antiferroelectric KCN | HSE06 hybrid DFT | calculated least direct gap: 7.19 eV